First-principles data

1. cubic PbSe(100)/orthorhombic CaCl2(010): r2SCAN+rVV10 with HSE06 band edges valence offset (film less substrate) 3.77 eV
2. P42/mbc PdSe(001) on P4/nmm CaHBr(001): r2SCAN+rVV10 with HSE06 band edges valence offset (film less substrate) 2.30 eV, conduction offset (film less substrate) -1.94 eV